Simulation summary

lithium niobate-type MgTiO<sub>3</sub> | r2SCAN+U | shear modulus G: 93 GPa | Young's modulus E: 238 GPa
CsCa2PdSbO6 (C2/c) | r2SCAN+rVV10 | compression modulus: 82 GPa
In<sub>2</sub>S<sub>3</sub> (Pbcn, No. 60) | r2SCAN+rVV10 (remark: with most of the surface rearranged) | mean surface energy of the equilibrium morphology: 0.62 J/m² | area fraction of the dominant facet family in the Wulff shape: 35 % | equilibrium crystal shape (ECS) flatness: 1.12 | crystal elongation from the Wulff construction: 1.04 | Wadell sphericity of the Wulff polyhedron: 0.95 | E<sub>form</sub> (5 nm NP): -0.641 eV per atom
InAl<sub>4</sub> (P-3, No. 147) | DFT (r2SCAN) | formation energy per atom: 0.04 eV per atom
PdTi<sub>16</sub>V<sub>7</sub>O<sub>40</sub> (P-1, No. 2) | r2SCAN+U | compression modulus: 187 GPa
CaRhAl (Pnma), (101) surface | RPBE | non-dissociative N<sub>2</sub> adsorption energy with the RPBE functional: -0.30 eV
GeS (Pm) | r2SCAN+rVV10 | formation energy per atom: -0.26 eV per atom [lab value: GeS (orthorhombic, Pnma): formation enthalpy -69 kJ/mol]
Zr<sub>6</sub>Au<sub>3</sub>C<sub>4</sub> (P6<sub>3</sub>/mmc, No. 194) | DFT (r2SCAN) | density ρ: 9.46 g/cm^3 | electronic density of states at the Fermi level N(E<sub>F</sub>): 0.363 per eV per atom
Pb<sub>2</sub>Sc<sub>7</sub>N<sub>6</sub> (P6<sub>3</sub>/mmc, No. 194), no spin | r2SCAN+rVV10 | density ρ: 6.37 g/cm^3 | crystal binding energy relative to isolated atoms: 6.13 eV per atom | electronic density of states at the Fermi level N(E<sub>F</sub>): 0.331 per eV per atom
Hg2CdZnSe4 (I-4) | r2SCAN+rVV10 | mean atomic volume: 27.0 Å³ per atom
TaNi<sub>4</sub>Be(1 1 4) (I4/mmm, No. 139), no spin | DFT (r2SCAN) | γ<sub>surf</sub>: 2.61 J/m²
Ca<sub>8</sub>SnN<sub>2</sub> (Immm, No. 71) | r2SCAN+rVV10 | surface energy for the energetically favored orientation and termination: 0.62 J/m² | work function ϕ of the energetically favoured termination of the easiest-to-form crystal face: 2.97 eV
Cd3Ga3SbSi2O14 (P321) | DFT (PBEsol) | formation energy per atom: -1.89 eV per atom
Zr<sub>12</sub>Co<sub>15</sub>Al<sub>32</sub> (P4/mmm, No. 123), neutral Co vacancy defect, Co-rich | DFT (PBEsol) | defect formation energy: 1.04 eV
Be<sub>2</sub>TeSe(3 2 0) (Pca2<sub>1</sub>, No. 29) | r2SCAN+rVV10 | ionization potential: 5.94 eV
ZrTiMo<sub>2</sub>O<sub>10</sub>(0 0 1) (P-1, No. 2) | r2SCAN+rVV10 | ionisation potential from a semi-local functional: 9.03 eV | semi-local DFT electron affinity (EA): 6.65 eV